{"compound": "Fe5Ni6Cu", "space_group": "Cmmm, no. 65", "system": "Pt_Ni (next to 2 Cu, 6 Fe and 4 Ni), 1 of 18 replaced", "method": "DFT (PBEsol)", "lattice constant a [Å]": 3.525, "lattice constant b [Å]": 10.62, "lattice constant c [Å]": 7.028, "mean distance from the doped site to its 12 nearest neighbours [Å]": 2.545, "change in volume per atom [%]": 1.513}
{"compound": "ThCr2Si2-type BaRh2As2", "space_group": "I4/mmm, no. 139", "system": "Ru_Rh, 25% Ru-doped", "method": "DFT (r2SCAN)", "lattice constant a [Å]": 4.078, "lattice constant c [Å]": 12.91, "mean distance from the doped site to its 4 nearest neighbours [Å]": 2.407, "change in volume per atom [%]": 0.274}
{"compound": "Ba2FeWO6", "space_group": "Fm-3m, no. 225", "system": "Ga_Fe, 1 of 4 replaced", "method": "DFT (r2SCAN)", "lattice constant a [Å]": 8.097, "mean distance from the doped site to its 6 nearest neighbours [Å]": 2.041, "change in volume per atom [%]": -0.142}
{"compound": "chalcopyrite CdSnAs2", "space_group": "I-42d", "system": "Te substituting for Sn, 1 in 8", "method": "DFT (r2SCAN)", "lattice constant a [Å]": 6.165, "lattice constant c [Å]": 12.12, "mean distance from the doped site to its 4 nearest neighbours [Å]": 2.796, "change in volume per atom [%]": 1.398}
{"compound": "FeSi2", "space_group": "Cmce, no. 64", "system": "Mn_Fe (site 1 of 2), 1 of 8 replaced", "method": "DFT (PBEsol)", "lattice constant a [Å]": 9.786, "lattice constant b [Å]": 7.724, "lattice constant c [Å]": 7.766, "mean distance from the doped site to its 8 nearest neighbours [Å]": 2.359, "change in volume per atom [%]": 0.504}
{"compound": "Y2CdSe4", "space_group": "I41/amd, no. 141", "system": "Bi_Se, 1 of 16 replaced", "method": "DFT (PBEsol)", "lattice constant a [Å]": 8.219, "lattice constant c [Å]": 11.77, "mean distance from the doped site to its 4 nearest neighbours [Å]": 3.024, "change in volume per atom [%]": 1.552}
{"compound": "AuCu2AlS4", "space_group": "I-42m, no. 121", "system": "Cd_Al, 1 of 4 replaced", "method": "DFT (r2SCAN)", "lattice constant a [Å]": 5.377, "lattice constant c [Å]": 10.70, "mean distance from the doped site to its 4 nearest neighbours [Å]": 2.507, "change in volume per atom [%]": 1.538}
{"compound": "HfPdSn", "space_group": "P63mc, no. 186", "system": "Sc_Hf, 1 of 12 replaced", "method": "DFT (r2SCAN)", "lattice constant a [Å]": 4.468, "lattice constant c [Å]": 6.938, "mean distance from the doped site to its 14 nearest neighbours [Å]": 3.191, "change in volume per atom [%]": 0.129}
{"compound": "Cr2S3Se", "space_group": "P3m1", "method": "r²SCAN+rVV10", "lattice constant a [Å]": 3.076, "lattice constant c [Å]": 12.48}
{"compound": "Ag2SnGeTe4", "space_group": "Fmm2", "method": "DFT (r2SCAN)", "lattice constant a [Å]": 8.603, "lattice constant b [Å]": 10.26, "lattice constant c [Å]": 11.82}
{"compound": "stibioclaudetite (SbAsO3)", "space_group": "P21/c, no. 14", "system": "Si_Sb, 1 of 8 replaced", "method": "r²SCAN+D3(BJ)", "lattice constant a [Å]": 4.599, "lattice constant b [Å]": 13.02, "lattice constant c [Å]": 6.750, "mean distance from the doped site to its 3 nearest neighbours [Å]": 1.652, "change in volume per atom [%]": 0.233}
{"compound": "MgHgSe2", "space_group": "Pna21, no. 33", "method": "DFT (r2SCAN)", "lattice constant a [Å]": 7.440, "lattice constant b [Å]": 8.546, "lattice constant c [Å]": 7.010}
{"compound": "RhCo2Ni", "space_group": "P4mm, no. 99", "method": "DFT (r2SCAN)", "lattice constant a [Å]": 2.574, "lattice constant c [Å]": 7.029}
{"compound": "Na2ZnO2", "space_group": "P21/c", "system": "Li substituting for Na (site 1 of 2), 1 in 16", "method": "DFT (r2SCAN)", "lattice constant a [Å]": 7.627, "lattice constant b [Å]": 5.935, "lattice constant c [Å]": 5.678, "change in volume per atom [%]": -1.196}
{"compound": "LaSb2O4I", "space_group": "P4/mmm, no. 123", "method": "hybrid DFT (HSE06)", "lattice constant a [Å]": 3.890, "lattice constant c [Å]": 9.613, "density [g/cm³]": 6.543, "mean distance to the nearest neighbour [Å]": 2.393, "mean distance from Sb to its 4 nearest neighbours [Å]": 2.182}
{"compound": "BaRh2In9", "space_group": "P6/mmm", "system": "Ag substituting for Rh, 1 in 4", "method": "DFT (r2SCAN)", "lattice constant a [Å]": 8.957, "lattice constant c [Å]": 4.366, "mean distance from the doped site to its 9 nearest neighbours [Å]": 2.883, "change in volume per atom [%]": 2.631}